Within HSE06-D3(BJ)//r2SCAN+rVV10, butanethiol adsorbed on a-SiO2 substrate with 4.1 Si-CH3 sites per square nanometre (1.45 nm² cell) (remark: not checked against measurements; one patch of a glass that a learned potential made; the slab may have a lower form) is found to have a molecular ΔE_ads (negative for binding) of -0.71 eV.
MoCl5 adsorbed on a full inhibitor layer of C6H6 (bound by C6H6 → C6H5* + ½ H2; 2.7 per nm²) on pristine W(110) (1.48 nm² cell) was studied in optB88-vdW//r2SCAN+rVV10 (remark: not checked against measurements; it binds more strongly between the inhibitors; the adsorbed precursor is ionized, so this holds only at about one per cell), where its molecular ΔE_ads (negative for binding) equals -1.69 eV.
Tetrakis(ethylmethylamido)hafnium adsorbed on a full inhibitor layer of pyridine (bound by pyridine → pyridine*; 2.5 per nm²), less one molecule per cell, on pristine Ru(0001) (1.57 nm² cell) was studied in r2SCAN+rVV10 (remark: not checked against measurements), where its molecular ΔE_ads (negative for binding) equals -1.41 eV.
RuO4 adsorbed on a full inhibitor layer of HCOOH (bound by HCOOH + NH2* → CHO2* + NH3; 4.3 per nm²) on amorphous Si3N4 surface with 4.3 NH2 nm⁻² and 4.3 NH nm⁻² (1.16 nm² cell) was studied in HSE06-D3(BJ)//r2SCAN+rVV10 (remark: not checked against measurements; one patch of a glass that a learned potential made; the slab has a lower form), where its molecular ΔE_ads (negative for binding) equals -0.51 eV.
Within r2SCAN+rVV10, tricarbonyl(cycloheptatriene)molybdenum adsorbed on a full inhibitor layer of acetic acid (bound by AcOH + OH* → C2H3O2* + H2O; 5.4 per nm²), less one molecule per cell, on amorphous Al2O3 with 7.2 OH per nm² (1.11 nm² cell) (remark: not checked against measurements; one patch of a glass that a learned potential made; the reference layer relaxed to a lower form; the slab has a lower form) is found to have a molecular ΔE_ads (negative for binding) of -0.87 eV.
Within RPBE//r2SCAN+rVV10, H2O adsorbed on a full inhibitor layer of pyrrole (bound by pyrrole → C4H4N* + ½ H2; 4.0 per nm²) on bare Cu(111) (1.48 nm² cell) (remark: r2SCAN+rVV10 missed its lab check on layers' densities and losses; includes a rearrangement of the surface) is found to have a molecular ΔE_ads (negative for binding) of 0.26 eV.